First-principles data

Calculations on a TiTa$_{2}$Se$_{4}$(20$\bar{1}$) slab (#12) with the study of adsorption in HSE06 (starting from r2SCAN's structures) yield an oxygen adsorption energy calculated with the HSE06 hybrid functional of -0.124 eV.
Calculations on a Zr$_{6}$CN$_{5}$(131) slab (#12) with the study of adsorption in HSE06 (starting from r2SCAN's structures) yield an oxygen adsorption energy calculated with the HSE06 hybrid functional of -0.68 eV.
With the study of adsorption in HSE06 (starting from r2SCAN's structures), we obtain for a Ta$_{5}$Nb$_{2}$W$_{5}$(001) slab (#12) (remark: on one of two sides that nearly tie) an oxygen adsorption energy calculated with the HSE06 hybrid functional of -2.168 eV.
With the study of adsorption in HSE06 (starting from r2SCAN's structures), we obtain for an Y$_{2}$AuGe(010) slab (#38) an oxygen adsorption energy calculated with the HSE06 hybrid functional of -3.087 eV.
Calculations on the (112) surface of CaAu4Cd2 (I4/mmm) with the study of adsorption in HSE06 (starting from r2SCAN's structures) yield an oxygen adsorption energy calculated with the HSE06 hybrid functional of 1.07 eV.
Calculations on a Hf$_{2}$TiN(10$\bar{1}$0) slab (#194) with the study of adsorption in HSE06 (starting from r2SCAN's structures) yield an oxygen adsorption energy calculated with the HSE06 hybrid functional of -3.603 eV.
With the study of adsorption in HSE06 (starting from r2SCAN+rVV10's structures), we obtain for the (101) surface of BaLaCuTe3 (Pnma) an oxygen adsorption energy calculated with the HSE06 hybrid functional of 0.89 eV, a sulfur adsorption energy calculated with the HSE06 hybrid functional of -0.34 eV and a difference in adsorption energies (O minus S) at the HSE06 level of 1.228 eV.
Calculations on the (010) surface of MgHg2Te3 (Cc) with the study of adsorption in HSE06 (starting from r2SCAN+rVV10's structures) yield an oxygen adsorption energy calculated with the HSE06 hybrid functional of 1.51 eV, a sulfur adsorption energy calculated with the HSE06 hybrid functional of 0.58 eV and a difference in adsorption energies (O minus S) at the HSE06 level of 0.93 eV.
With the study of adsorption in HSE06 (starting from r2SCAN's structures), we obtain for a WCoSi(112) slab (#62) an oxygen adsorption energy calculated with the HSE06 hybrid functional of -1.529 eV.